formula & symmetry & case & theory & remark & result \\
\hline
hydroxylated α-cristobalite SiO2(101) (4.9 OH/nm², single silanols) & - & etch step (*O)3Ti(OH) + HCl(g) → (*O)3TiCl + H2O(g) (HCl replacing OH; Ti in place of the reacting Si atom), supercell cross-section 1.63 nm² & HSE06-D3(BJ)//r²SCAN+rVV10 & r2SCAN+rVV10 missed its lab check on barriers; a higher saddle may lie on the way; the saddle covers only a later part of the step & activation barrier (from the start of the path) 0.24 eV; transition-state energy (relative to the separated reactants) -0.64 eV; overall barrier (largest rise from any state to a later one, desorption included) 0.59 eV \\
bare C54-TiSi2(001) & - & Al atom (bonded to 3 Cl, and to 2 Si and 2 Ti of the surface) of intact adsorbed AlCl3, coverage 0.64 per nm² & RPBE ΔSCF on r²SCAN+rVV10 geometries & not checked against measurements; the thin slab distorts; the surface is metastable, as it has a lower form; at best metastable, as a reacted form is lower; a bond of the surface opens & core-level Al 2p3/2 binding-energy shift (relative to Al bonded to 3 Cl in gaseous AlCl3, after adding the adsorbate-free surface's work function) -4.45 eV \\
interstitial H in non-crystalline Ga2O3 & - & model 6 (180 atoms/cell), Fermi level at EC, reservoir ½H2 & DD-PBE0 & a learned potential made the glass; not checked against measurements & formation energy at the most stable site (charge +1) -0.06 eV; formation energy at the most stable site (charge -1, counting only the hydride at -1) -0.28 eV \\
InGaZnO4 (indium gallium zinc oxide) & P2/m & lithium replacing zinc (LiZn), Ga and Zn ordered in rows, charge +1, spin 1, about C1 symmetry, nucleus: Ga with 5 O at 1.87 to 2.13 Å, 1.91 Å from the atom with the most spin & DD-PBE0 on HSE06 geometries & the isotropic part lacks core polarization & isotropic ⁶⁹Ga hyperfine coupling a -40.1 MHz; axial ⁶⁹Ga hyperfine coupling b (A∥ = a + 2b) -0.53 MHz \\
Rh (elemental rhodium) & Fm-3m & freestanding 1.75-nm-thick (110)-oriented thin film, at 300 K, for charge transport in the [001] direction in a slab of 13 atomic planes & RPBE on rescaled r²SCAN geometries & not checked against measurements; functionals differ widely on its moments & ballistic conductance per width 32.2 G₀/nm; ballistic conductance per cross-sectional area 1.41 ×10¹⁵ S/m²; ratio to the bulk's ballistic conductance per area 0.606; ratio to the bulk's conductivity (at the same constant relaxation time) 0.394 \\
[Hf(C3H2O4)2(H2O)3](aq) & - & pentagonal bipyramidal, singlet, ligand bound by 4 carboxyl O; ligand, in any protonation state: malonate & B3LYP-D4/C-PCM with 12 explicit outer waters & - & mean bond length from Hf to the ligand's carboxyl O 2.136 Å; mean bond length from Hf to water 2.193 Å; number of hydrogen bonds donated to the outer waters 6; number of hydrogen bonds accepted from the outer waters 6 \\
bare Mo(100) following sulfur adsorption, 15.2 × 10¹⁴ cm⁻² S added & - & reaction 1/2 S2(g) → S(surface), 0.79 nm^2 surface supercell & rev-vdW-DF2//r²SCAN+rVV10 & r2SCAN+rVV10 missed its lab check; a rebuilt layer, which a real surface needn't reach; r2SCAN+rVV10's magnetism here may be an artefact & mean reaction energy (from zero up to this coverage) -2.90 eV; mean reaction energy (from 10.1 per nm² up to this coverage) -1.51 eV \\
reaction Ru(EtCp)2* → Ru(cyclo[C(CHCH3)CHCHCHCH])(EtCp)* + H* on Ru(0001) precovered with 5.0 H per nm² & - & cell cross-section 1.59 nm^2 & harmonic transition-state theory on optB88-vdW//rev-vdW-DF2 & the same calculation in rev-vdW-DF2 missed its lab check on clean surfaces' barriers; the search may have missed a lower arrangement of the layer; may be too fast, as any rise to the separated fragments isn't counted & log10 of the forward rate constant in s⁻¹ (200 °C) 7.6; log10 of the forward rate constant in s⁻¹ (300 °C) 8.5; log10 of the forward rate constant in s⁻¹ (400 °C) 9.2 \\
hcp calcium metal & P6_3/mmc & (11-20)-oriented single crystal, current direction [0001], completely diffuse boundary scattering at the surfaces & r²SCAN + a Boltzmann size-effect model & - & thin-film resistivity at 295 K (5 nm thick) 17.1 μΩ cm; thin-film resistivity at 295 K (10 nm thick) 12.3 μΩ cm; thin-film resistivity at 295 K (20 nm thick) 9.65 μΩ cm \\
Si–Si cleavage step in silicon wet etching by aqueous OH⁻ with N(CH3)4⁺ (cluster model Si(SiH3)F2-SiH3) & - & microsolvated by 3 additional H2O, c(preassociated etchant) = 1 mol/L, associative path & PBE0-D3(BJ)/SMD//B3LYP-D4 & this method missed its lab check & Gibbs energy of the reactant complex relative to the separated reactants (25 °C) 28.4 kJ/mol; Gibbs energy of the intermediate relative to the separated reactants (adduct, 25 °C) -51.3 kJ/mol; Gibbs energy of the second transition state relative to the separated reactants (Si-Si breaks and H transfer, 25 °C) -9.2 kJ/mol; Gibbs energy of the product complex relative to the separated reactants (25 °C) -144.3 kJ/mol \\
dissociative electron attachment to gas-phase WCl5(NCO) forming NCO⁻ and WCl5 & - & - & r²SCAN-D4//ωB97X-D3(BJ) & not checked against measurements & thermochemical threshold energy at 0 K -0.45 eV \\
near-interfacial V_O in an amorphous Al2O3/SiO2 bilayer, both layers amorphous & - & layer: amorphous Al2O3, distance from interface 1: 5.2 Å, bonded atoms: 4 Al & r2SCAN meta-GGA & one site in one model; includes a wider rearrangement of the stack; not converged with the cell's size; the same calculation in HSE06 missed its lab check & effective correlation energy U (charge 0) 1.27 eV \\
cleavage of the Si–N bond of the silicon nitride cluster model Si(NH2)3-NHSiF3 by HF in aqueous solution & - & 3 extra explicit H2O, [etchant] = 1 M, associative pathway & PBE0-D3(BJ)/SMD//B3LYP-D4 & this method missed its lab check; probably overstates the barrier, as another protonated group would leave first; ωB97M-V's Si-N barriers are far below those from measured etch rates & Gibbs energy barrier at 25 °C (largest rise from the reactants or any minimum reached first) 87.8 kJ/mol; log10 of the Eyring rate per bond in s⁻¹ (25 °C, 1 mol/L of etchant) -2.6 \\
gaseous MnBr(CO)3⁻ & - & doublet, anion of: bromotricarbonylmanganese & ωB97M-V//ωB97X-D3(BJ) & - & electronic energy of the quartet relative to the doublet 0.25 eV \\
Ge–As pair (neutral atoms, isolated) & - & lowest-lying state found, central collision (b = 0), energy in the centre-of-mass frame & scalar-relativistic r²SCAN & not checked against measurements & distance of closest approach (at 1000 eV) 0.588 Å; distance of closest approach (at 3000 eV) 0.4095 Å \\
h-boron nitride & P6_3/mmc & boron vacancy (VB), at the measured lattice, charge -1, spin 1, about D3h symmetry, nucleus: B with 3 N at 1.44 to 1.45 Å, 2.81 Å from the atom with the most spin, mean of 3 alike & PBEsol on HSE06 geometries & - & isotropic ¹¹B hyperfine coupling a -0.82 MHz; axial ¹¹B hyperfine coupling b (A∥ = a + 2b) 0.50 MHz; quadrupole coupling eQVzz/h of ¹¹B 3.38 MHz; net spin on the atom (in its Voronoi cell) -0.002 electrons \\
β-Si3N4(0001) termination carrying 6.0 NH2 + 6.0 NH per nm² & - & Cl atom (in Cl5Si2; bonded to Si; one of 5 alike) of the adsorbed product of the step N-H* + Si2Cl6 → N-Si(SiCl3)Cl2* + HCl (SiCl3 = trichlorosilyl), surface coverage 0.67 nm⁻² & r²SCAN ΔSCF on r²SCAN+rVV10 geometries & its lab check passed, but had no case like this; the product may have lower forms & core-level Cl 2p3/2 binding energy (from the vacuum level of the adsorbate-free surface, calibrated to one measured line) 204.73 eV \\
gaseous Hacac & - & name: acetylacetone (enol) & B2GP-PLYP-D3(BJ)//ωB97X-D3(BJ) & not checked against measurements; more diffuse functions might bind the anion more; the ion is at best metastable & anion vertical detachment energy -0.06 eV \\
C11b MoSi2(110) / one sheet of graphene / C11b MoSi2(110) junction & - & bottom→top, matched at 4:13:4 surface cells, ≤ 1.1% strain, relative twists 16° then 16° between adjacent close-packed rows, zigzag edge direction of the sheet & r²SCAN+rVV10 & an idealized interface & net Bader charge per area of the lower MoSi2 0.5 e/nm²; net Bader charge per area of the graphene -1.1 e/nm²; net Bader charge per area of the upper MoSi2 0.5 e/nm² \\
zincblende indium monophosphide & - & silicon replacing indium (SiIn), q = +1 & r2SCAN meta-GGA & such values missed their lab check, which had only other elements; one k-point can split like atoms by about 0.3 eV & initial-state P 2p binding-energy shift from the perfect crystal (mean over 4 atoms 2.3 Å from the defect's centre) 0.66 eV; initial-state In 3d binding-energy shift from the perfect crystal (mean over 11 atoms 4.1 Å from the defect's centre) 0.35 eV \\
clean (100) facet of TiN & - & ordered monolayer of the phosphonic acid C6H7O3P (R-PO(OH)2 → RPO3* + H2, R = phenyl), packing density 4.48 molecules/nm², 2 per supercell & rev-vdW-DF2 & this kind of calculation missed its lab check; such changes were mostly too negative & change in work function on coating 0.46 eV \\
(0001)-oriented wurtzite AlN between shorted (001)-oriented iridium electrodes & - & 8 cation planes thick, fcc Ir strained to fit the film, abrupt single-domain model, at the interface that the polarization points away from & r²SCAN+rVV10 & not checked against measurements & areal density of contacts from the film's N to the electrode's Ir 13.7 per nm²; shortest length of contacts from the film's N to the electrode's Ir 2.07 Å; mean length of contacts from the film's N to the electrode's Ir 2.19 Å; areal density of contacts from the film's Al to the electrode's Ir 18.9 per nm²; shortest length of contacts from the film's Al to the electrode's Ir 2.76 Å; mean length of contacts from the film's Al to the electrode's Ir 2.96 Å \\
N on O's site in amorphous In-Ga oxide (In:Ga = 1:2) & - & at an O site originally bonded to Ga at 1.93 Å, Ga at 1.95 Å, Ga at 1.97 Å, In at 2.15 Å, Fermi level at the conduction band minimum, against ½N2 and ½O2 & HISS & a learned potential made the glass; not checked against measurements, and a related check on crystals missed; one site in one model; may include the glass's own relaxation; includes a lasting rearrangement of the glass & formation energy (charge +1) 6.25 eV \\
one Mo atom on free-standing monolayer 1H-WSe2 with one Se vacancy in the upper face & - & - & rev-vdW-DF2 on r²SCAN+rVV10 geometries & the same calculation in r2SCAN+rVV10 missed its lab check & binding energy (at its deepest site, against the free atom, positive if bound) 4.21 eV; energy relative to an adatom on the pristine sheet (at its deepest site) -3.38 eV \\